formula & case & method & remark & quadrupole coupling C_Q of ¹¹⁵In [MHz] & field-gradient asymmetry η \\
\hline
low-density a-InGaZnO₄ model with ρ = 5.24 g·cm⁻³ & In atom (bonded to 5 O; 2.89 Å from the defect) at an O vacancy holding two H (charge +2; as one H on metal and a hydroxyl; the missing O was bonded to 2 Ga and 1 Zn; nearest metals Ga at 1.9 Å, Ga at 1.9 Å, Zn at 2.6 Å, In at 3.6 Å and Ga at 3.8 Å) & r2SCAN & such values missed their lab check, which had only other elements; a learned potential made the glass; the sign means little, as η is near 1 & 285 & 0.94 \\